r²SCAN+rVV10 predicts that Br2IORb5 (Immm, No. 71) has a shear modulus of 7.5 GPa, an elastic modulus (E) of 19.3 GPa, a Poisson's ratio ν of 0.29, a ρ_calc of 3.55 g/cm³, a B of 15.1 GPa and a universal anisotropic index of 1.3.
r²SCAN predicts that TiMoAs4 (Cm) has a shear modulus of 95.5 GPa, an elastic modulus (E) of 229 GPa, a Poisson's ratio ν of 0.20, a ρ_calc of 7.11 g/cm³, a B of 127 GPa and a universal anisotropic index of 0.24.